Compound	System	Method	Remark	net growth per cycle (GPC) of Ir at 100 °C [atoms/nm²]	net growth per cycle (GPC) of Si at 100 °C [atoms/nm²]
thermal IrSi ALD on IrSi(011) (Si termination, b < a < c) with IrCl(CO)3 precursor followed by Si2H6 co-reactant	doses: 10 Pa for 2 s then 100 Pa for 10 s, with 5 s purges	a mean-field microkinetic model on optB88-vdW//rev-vdW-DF2 (worse than guessing on published processes)	this model missed its lab check; growth from the precursor alone may be false; the model has no sink for the precursor's carbon, so any that stays limits growth; some by-products' volatility is assumed; no growth of IrSi, with solid SiC favoured; that may be false, as this functional puts deposition too far uphill; not yet steady	0.00	0.00